Task: estimate the HSE06 ΔSCF on r2SCAN+rVV10 geometries result for a C atom (in C9H24HfN3; bonded to 3 H and N; one of 3 alike) of the adsorbed product of the step O-H* + Hf(NEtMe)4 → O-Hf(NEtMe)3* + HNEtMe on non-crystalline SiO2 carrying 4.1 OH per nm² of surface (adsorbate coverage of 0.69 per nm²) (remark: not checked against measurements; one small patch, and a learned potential made the glass; the surface is metastable, as it has a lower form; the product may have lower forms).
Answer: carbon 1s core-electron binding-energy shift relative to C bonded to 3 H and N in gaseous Hf(NEtMe)4, averaged over 4 such atoms 0.33 eV

Q: What does PBEsol give for tetragonal P42/nmc ZrO2 co-doped with Al on 6.25% of cation sites and Cl on 3.12% of anion sites (fully relaxed, single Zr30Al2O62Cl2 SQS) (remark: the same calculation in r2SCAN+rVV10 missed its lab check)?
A: The εr^S (static, mean) is 54.2, the smallest principal component of the clamped static dielectric tensor is 19.3, the ε2^S (static, ε1^S ≤ ε2^S ≤ ε3^S, principal values) is 65.7 and the highest principal component of the static clamped-strain permittivity is 77.6.

Q: What does r²SCAN give for a Ga atom (bonded to 4 O; 3.81 Å from the defect) at an O vacancy holding one H (charge +1; as H on metal; the missing O was bonded to 3 Ga; nearest metals Ga at 1.6 Å, Ga at 1.9 Å, Ga at 2.3 Å, Ga at 3.2 Å and Ga at 3.6 Å) in amorphous Ga-Zn oxide (Ga:Zn = 5:1) (remark: such values missed their lab check; a learned potential made the glass; includes a lasting rearrangement of the glass)?
A: The ⁷¹Ga quadrupole coupling C_Q (eQV_zz/h) is -14.2 MHz and the EFG asymmetry parameter η is 0.34.

Q: What does HSE06 ΔSCF on r2SCAN geometries give for an O atom (of a hydroxyl; neighbours Ga at 1.92 Å (which has 5 O), In at 2.12 Å (5 O); H at 0.968 Å; 0.97 Å from the defect) at an O vacancy holding two H (charge +2; as one H on metal and a hydroxyl; the missing O was bonded to 3 Ga; nearest metals Ga at 1.9 Å, Ga at 1.9 Å, Ga at 3.1 Å, Ga at 3.8 Å and Ga at 3.9 Å) in amorphous ternary oxide containing indium and gallium in a mole ratio of 1 to 5 (remark: a learned potential made the glass; without the cell's charged background, about 0.2 eV higher per unit of positive charge)?
A: The ΔBE(O 1s) relative to the O mean in the defect-free film is 1.97 eV.

Q: What does r²SCAN give for As_Al at the Al core of the 90° Shockley partial dislocation in aluminum arsenide (F-43m, #216) (Burgers vector 1/6⟨112⟩, line along ⟨110⟩, glide plane (111), core structure: glide set, with the double-period reconstruction, one defect per 16.1 Å of line)?
A: The shortest interatomic distance to As at the core in charge state +2 is 2.46 Å, the Löwdin atomic charge of As at the dislocation core (defect charge state +2) is 0.18 e, the distance of the lowest-energy site from the dislocation core centre, charge state +2 is 1.1 Å and the ΔV/V (Voronoi) of its most favorable site in the clean core (q = +2) is 1.8 %.

Task: estimate the r2SCAN+rVV10 result for the band of the Al-O stretch of OH bonded to two Al (one mode per cell) at the reacting site after the step O-H* + SiMe3Cl → O-SiMe3* + HCl on hydroxylated (0001) surface of α-Al2O3 at a bridging OH coverage of 15.3 nm⁻² (cell covering 1.4 square nanometres) (remark: such values missed their lab check in r2SCAN+rVV10; the product may have lower forms; less sure, as it couples to atoms that were held).
Answer: harmonic normal-mode frequency 665 cm⁻¹

Q: What does r²SCAN give for a Zn atom (bonded to 4 O; 3.29 Å from the defect) at an O vacancy holding two H (charge +2; as one H on metal and a hydroxyl; the missing O was bonded to 2 In and 2 Zn; nearest metals Zn at 1.8 Å, In at 2.4 Å, In at 2.4 Å, Zn at 2.8 Å and Zn at 3.6 Å) in amorphous ternary oxide containing indium and zinc in a mole ratio of 1 to 5 (remark: such values missed their lab check; a learned potential made the glass)?
A: The ⁶⁷Zn C_Q is -19.1 MHz and the EFG asymmetry parameter η is 0.34.

Q: What does r2SCAN on HSE06 geometries give for a Bi-for-Sn substitution in tetragonal rutile tin dioxide (charge 0, spin 1/2, about D2h symmetry, nucleus: Sn with 6 O at 2.05 to 2.08 Å, 3.25 Å from the atom with the most spin, mean of 2 alike) (remark: the isotropic part lacks core polarization)?
A: The isotropic ¹¹⁹Sn hyperfine coupling constant A_iso is -211 MHz and the anisotropic part (A∥ − a)/2 of the ¹¹⁹Sn hyperfine interaction is 0.65 MHz.

Task: estimate the HSE06 result for C on O's site next to Ta on Hf's site in monoclinic HfO2 (P21/c) (charge -2, spin 1/2, on the O site with 4 Hf at a mean 2.20 Å, about C1 symmetry, nucleus: Hf with 6 O at 2.06 to 2.27 Å and 1 C at 2.19 Å, 3.42 Å from the atom with the most spin) (remark: hardly checked against measurements for such a metal; the isotropic part lacks core polarization).
Answer: ¹⁷⁷Hf HFC principal value Aii (lowest in magnitude) 10.2 MHz, ¹⁷⁷Hf HFC principal value Aii (second largest in magnitude) 12.5 MHz and hafnium-177 hyperfine interaction tensor eigenvalue farthest from zero 13.5 MHz

Task: estimate the LC-ωPBE result for a Si dangling bond (backed by three Si, a centre of the Pb family) near the interface of SiO2 on Si0.75Ge0.25(110) pseudomorphic to Si (0.7 Å into the Si0.75Ge0.25 from interface 2, total charge 0, reaction: Si• + H2O → Si-OH + H) (remark: one path at one site in one model; the bonds that change differ from those named; the released atom ends up bonded, not free; the products have a lower arrangement; not checked against measurements).
Answer: reverse activation energy 0.61 eV

Task: estimate the DD-PBE0 on HSE06 geometries result for N on O's site next to Si on Hf's site in HfZrO4 (Pc) (polar orthorhombic phase, Hf and Zr in alternate (001) planes, charge 0, spin 1/2, on the O site with 2 Hf and 1 Zr at a mean 2.11 Å, about C1 symmetry, nucleus: N with 1 Si at 1.83 Å, 1 Hf at 2.25 Å and 1 Zr at 2.32 Å, part of the defect and with the most spin) (remark: this charge is never the stable one).
Answer: isotropic hyperfine parameter A_iso of ¹⁴N 24.2 MHz, dipolar hyperfine coupling T of ¹⁴N (A∥ = A_iso + 2T) 38.3 MHz, ¹⁴N quadrupole coupling constant e²qQ/h 4.88 MHz and integrated spin magnetization in the atom's Voronoi volume 0.839 electrons

Q: What does r2SCAN on HSE06 geometries give for a Mo-for-Al substitution in wurtzite aluminum nitride (charge +1, spin 1, about C3v symmetry, nucleus: Mo with 4 N at 1.96 to 2.06 Å, part of the defect and with the most spin) (remark: not checked against measurements)?
A: The quadrupole coupling constant e²qQ/h of ⁹⁵Mo is -0.17 MHz.

Q: What does r2SCAN on r2SCAN+rVV10 geometries give for the reaction Si-CH3 + H2S → Si-SH + CH4 of one molecule with one Si-CH3 bond in hydrogenated amorphous silicon carbide (SiC:H) with 42% H (modelled as Si40C44H60) (at one 1.85 Å bond picked for a low transition state, with the attacked Si bonded to 4 C, and the leaving C to 3 H and 1 Si at angles of 105°, 111° and 116° to the bond) (remark: not checked against measurements; the glass is a bond-switching model)?
A: The insertion energy of the intact molecule from the gas phase to a site beside the bond in the empty glass is 0.47 eV.

Q: What does LAK on r2SCAN geometries give for a Zn atom (neighbours O at 1.87, 1.89 and 1.90 Å; nearest metal Zn at 2.78 Å; 2.33 Å from the defect) at an O vacancy (charge +2; the missing O was bonded to 1 In, 1 Ga and 2 Zn; nearest metals Ga at 1.9 Å, Zn at 2.3 Å, Zn at 2.3 Å, In at 2.8 Å and Zn at 3.4 Å) in amorphous In-Ga-Zn oxide (In:Ga:Zn = 1:3:2) (remark: such values missed their lab check; a learned potential made the glass)?
A: The ⁶⁷Zn C_Q is 53.9 MHz and the EFG asymmetry parameter η is 0.27.

Task: estimate the PBEsol ΔSCF on r2SCAN geometries result for a complex of an As-for-Ge substitution and a Si-for-Ge substitution in rutile germanium dioxide (P42/mnm, #136) (charge +1, atom: As with 6 O at 1.83 to 1.86 Å, part of the defect) (remark: such values missed their lab check).
Answer: As 3d core-level shift with respect to As_Ge in the +1 charge state -0.03 eV

Task: estimate the r2SCAN+rVV10 result for a polar o-phase (Pca21) Hf0.5Zr0.5O2 (111) layer between two grounded Pt (111) contacts (6 cation planes thick, ordered alloy, fcc Pt strained to fit the film, abrupt single-domain model, polarization counted from cubic fluorite, with 1/2 O removed and 1/2 N added for each outermost cation at its top interface, polarized toward the top interface, at the interface that the polarization points toward) (remark: not checked against measurements; an electrode reconstructed).
Answer: Hf(film)–Pt(electrode) contacts per unit interface area 15.5 per nm², minimum d(Hf–Pt) across the interface (film Hf, electrode Pt) 2.73 Å, average Hf–Pt contact length (Hf in the film, Pt in the electrode) 3.31 Å, Zr(film)–Pt(electrode) contacts per unit interface area 13.3 per nm², minimum d(Zr–Pt) across the interface (film Zr, electrode Pt) 2.91 Å and average Zr–Pt contact length (Zr in the film, Pt in the electrode) 3.16 Å

Task: estimate the HSE06 on r2SCAN geometries result for an O atom (bonded to 1 In, 1 Ga and 2 Zn; 2.95 Å from the defect) at an O vacancy holding one H (charge -1; as H on metal; the missing O was bonded to 2 In and 1 Ga; nearest metals Ga at 1.6 Å, In at 1.6 Å, In at 2.8 Å, Ga at 3.2 Å and Zn at 3.5 Å) in amorphous In-Ga-Zn oxide (In:Ga:Zn = 2:1:2) (remark: such values missed their lab check; a learned potential made the glass; it may ionize in a larger cell; metals trap two of the electrons, and in HSE06 such forms are almost never as stable as charge +1).
Answer: ¹⁷O QCC (C_Q) 3.70 MHz

Q: What does RPBE//r2SCAN+rVV10 give for the etch step CH2F2(g) → CH2F (on 1 Si) + F (on 1 Si) (CH2F2 breaking its C-F bond) on adsorbate-free Si(111) 2×2 reconstruction with adatoms and rest atoms (simulation cell with a 1.54 nm² cross-section parallel to the surface) (remark: not checked against measurements)?
A: The activation barrier relative to the adsorbed state is 0.82 eV, the TS energy relative to separated reactants is 0.90 eV, the reverse activation energy is 3.56 eV and the effective activation energy Ea,eff (largest uphill climb from any state to a later one) is 0.90 eV.

Q: What does r2SCAN ΔSCF on r2SCAN+rVV10 geometries give for a surface O atom (bonded to 3 Zr, and to Zr of the adsorbate; 0.4 Å below the adsorbate-free surface's top heavy atom) beside intact adsorbed Zr(NMe2)4 on pristine monoclinic ZrO2(-111) (adsorbate coverage of 0.75 per nm²) (remark: its lab check passed, but had no case like this; at best metastable, as a reacted form is lower)?
A: The binding energy Eb of the oxygen 1s level with respect to the vacuum level of the surface without adsorbates (calibrated to one measured line) is 534.96 eV, the O 1s relative binding energy (substrate line set to zero) is -0.19 eV, the initial-state contribution to the O 1s core-level shift relative to the substrate peak is -0.11 eV and the final-state term of ΔEB(O 1s) relative to the substrate peak is -0.08 eV.

Task: estimate the r²SCAN result for an added Sn atom in titanium silicon carbide (P63/mmc, #194) (on a Si site, having kicked out the Si atom).
Answer: partial charge on tin from Bader analysis -0.72 e, local magnetic moment on Sn 0 Bohr magnetons, relaxation volume ΔV_rel 16.9 Å³, minimum Sn-Ti distance 2.76 Å and minimum Sn-Si distance 3.05 Å

Q: What does HSE06 on r2SCAN geometries give for F interstitial at the As core of the perfect 60° dislocation in gallium arsenide (F-43m, #216) (Burgers vector 1/2⟨110⟩, line along ⟨110⟩, glide plane (111), core structure: glide set, with a 5/7 ring and a single period, one defect per 16.0 Å of line) (remark: not checked against measurements; includes the potential of a charged line, which depends on the cell)?
A: The (+1/-1) transition level above the bulk valence band maximum for the defect at the dislocation core is 0.85 eV.

Q: What does r²SCAN give for InGaZnO4 (R3m) with Te on 11.1% of the Ga sites (1.4×10²¹ cm⁻³) (crystal with Ga and Zn in separate layers, periodic array of neutral dopants, at the undoped r2SCAN lattice, second-lowest competing form, site symmetry 1) (remark: not checked against measurements)?
A: The energy relative to the preferred form with site symmetry m is 0.33 eV, the average Te nearest-neighbor distance is 2.213 Å, the shortest distance from Te to an atom in its first coordination shell is 2.031 Å, the d_max(Te–NN) is 2.910 Å and the magnitude of the Te off-centring from the lattice site is 0.46 Å.

Q: What does HSE06 on r2SCAN geometries give for In dissolved interstitially in a-SiCN:H with 21% H (+2 charge state, Fermi level at the middle of the gap, averaged over supercells using the most stable site in each) (remark: not checked against measurements; the glass is a bond-switching model; the guest binds to a flaw of the glass in some cells; the glass settled further in some cells; charge or spin leaves the guest in some cells)?
A: The E_sol (ref. free In atom) is 0.93 eV.

Q: What does HSE06 on r2SCAN geometries give for 1.3×10²¹ cm⁻³ Tl-doped SiC (polytype 4H, P63mc, Si-site dopant fraction 2.78%) (periodic supercell, dopant charge state q = 0, h site next to 4 C, undoped r2SCAN cell parameters, site point group 3m, SOC not included) (remark: not checked against measurements; another form is close in energy, and other methods may prefer it)?
A: The total magnetic moment per dopant is 1 Bohr magnetons, the on-site magnetic moment of thallium is 0.08 Bohr magnetons and the magnetic moment on the atoms neighboring Tl is 0.35 Bohr magnetons.